Relaxed structures from a DFT study of Ga on Hf's site next to interstitial H in HfZrO4 (Pc); polar orthorhombic phase, Hf and Zr in alternate (001) planes

They can include metastable forms, forms that only their symmetry keeps from distorting, and reference structures, such as a clean host or a free molecule. Many lattices were held, and may come from another functional. Learned potentials proposed many of the starting structures, and made any amorphous part.

A supercell with the defect (1 Ga, 1 H, 23 Hf, 96 O and 24 Zr atoms, charge -1, net moment 1 μB), relaxed in HSE06:
145
Lattice="-5.2731 -10.1022 5.0861 -5.25 5.0511 -10.1482 5.2808 -5.0511 -10.1641" pbc="T T T"
Zr -0.116 -1.149 -17.812
O -1.397 -4.873 -16.503
O -1.384 0.195 -16.499
O -0.704 -2.195 -15.973
Hf -2.443 -6.245 -15.245
Hf 0.188 -3.867 -15.242
Hf -2.421 -1.169 -15.241
O -3.83 -5.24 -13.969
O -1.187 -4.867 -13.971
O -3.808 -0.182 -13.974
O -1.18 0.182 -13.974
O -1.923 -7.258 -13.457
O 0.7 -2.869 -13.45
O -4.55 -2.877 -13.428
O -1.922 -2.178 -13.44
O -4.56 -7.905 -13.29
Zr -2.783 -8.957 -12.695
Zr -5.433 -6.188 -12.65
Zr -0.162 -6.247 -12.704
Zr -2.777 -3.869 -12.698
Zr 2.472 -3.887 -12.701
Zr -0.145 -1.183 -12.702
Zr -2.78 1.185 -12.678
O 3.732 -5.027 -11.556
O -4.043 -10.289 -11.383
O -1.408 -9.932 -11.406
O -4.047 -5.221 -11.402
O 1.163 -5.221 -11.425
O -1.433 -4.883 -11.42
O -4.036 -0.194 -11.417
O -1.396 0.172 -11.426
O -0.722 -7.259 -10.882
O -3.346 -2.855 -10.878
O 1.921 -2.863 -10.878
O -5.975 -2.199 -10.885
O -0.719 -2.205 -10.897
O -3.337 -7.919 -10.847
O -5.983 -7.224 -10.836
O -3.298 2.13 -10.812
Hf -2.451 -6.238 -10.15
Hf 2.812 -6.222 -10.174
Hf 0.173 -3.877 -10.161
Hf -2.444 -1.178 -10.161
Hf -2.442 -11.289 -10.133
Hf -5.075 -8.913 -10.148
Hf 0.188 -8.928 -10.148
Hf -5.081 -3.864 -10.135
Hf -5.067 1.179 -10.145
O -3.82 -10.281 -8.876
O -1.174 -9.937 -8.883
O -3.823 -5.235 -8.887
O 1.414 -5.241 -8.905
O -6.452 -4.877 -8.88
O -1.198 -4.874 -8.896
O 4.001 -4.826 -8.902
O -3.824 -0.203 -8.888
O -6.45 0.18 -8.89
O -1.189 0.165 -8.912
O 0.714 -7.915 -8.365
O 3.359 -7.222 -8.374
O 0.709 -2.871 -8.364
O -7.156 -2.191 -8.388
O -1.919 -2.187 -8.364
O -1.925 -12.286 -8.328
O -4.56 -7.921 -8.337
O -7.2 -7.227 -8.323
O -1.919 -7.23 -8.348
O -4.55 -2.876 -8.347
O -4.562 2.16 -8.331
Zr -0.14 -11.311 -7.584
Zr -2.78 -8.916 -7.612
Zr 2.491 -8.901 -7.62
Zr -5.418 -6.228 -7.605
Zr -0.147 -6.231 -7.619
Zr -2.778 -3.869 -7.614
Zr 2.469 -3.874 -7.628
Zr -8.051 -3.826 -7.577
Zr -5.414 -1.184 -7.61
Zr -0.149 -1.183 -7.621
Zr -2.793 1.177 -7.618
O -9.17 -5.433 -6.393
O -1.409 0.174 -6.368
O -4.048 -10.287 -6.33
O 1.214 -10.245 -6.349
O -1.423 -9.891 -6.334
O -4.027 -5.241 -6.333
O 1.228 -5.223 -6.346
O -6.642 -4.856 -6.311
O -1.4 -4.865 -6.342
O -4.042 -0.179 -6.338
O -8.566 -2.79 -5.903
O -3.344 -7.913 -5.791
O 1.911 -7.889 -5.809
O -5.965 -7.255 -5.794
O -0.713 -7.239 -5.802
O -3.349 -2.86 -5.813
O 1.913 -2.848 -5.794
O -5.95 -2.183 -5.793
O -0.717 -2.195 -5.812
O -3.343 2.186 -5.788
O -0.746 -12.197 -5.743
H -9.712 -4.886 -5.719
Hf -2.477 -11.259 -5.077
Hf -5.082 -8.931 -5.07
Hf 0.175 -8.923 -5.081
Hf -2.444 -6.227 -5.078
Hf -5.08 -3.876 -5.074
Hf 0.187 -3.869 -5.074
Hf -2.463 -1.17 -5.102
Hf -7.668 -6.26 -5.027
Ga -0.077 -13.634 -4.747
O -1.218 0.182 -3.87
O -3.844 -10.278 -3.804
O -1.219 -9.896 -3.807
O -3.816 -5.233 -3.81
O -6.431 -4.896 -3.794
O -1.188 -4.881 -3.824
O -3.842 -0.2 -3.82
O -9.024 -5.335 -3.723
O -1.932 -12.271 -3.271
O -4.554 -7.923 -3.277
O -1.929 -7.224 -3.278
O -4.565 -2.879 -3.271
O 0.696 -2.886 -3.263
O -1.931 -2.217 -3.338
O -7.148 -7.275 -3.248
Zr -0.231 -1.196 -2.574
Zr -2.795 -8.906 -2.536
Zr -5.412 -6.247 -2.507
Zr -0.154 -6.237 -2.545
Zr -2.792 -3.872 -2.537
O -4.049 -10.281 -1.261
O -1.419 -4.877 -1.268
O -1.431 -9.908 -1.245
O -4.051 -5.227 -1.249
O -3.365 -7.889 -0.74
O -5.993 -7.249 -0.704
O -3.367 -2.85 -0.739
O -0.719 -2.222 -0.737
Hf -2.472 -11.271 0.028
Hf -5.086 -8.93 0.001
Hf -2.453 -6.222 0.001
O -3.862 -10.268 1.262
O -3.819 -5.223 1.269
O -4.569 -7.909 1.775
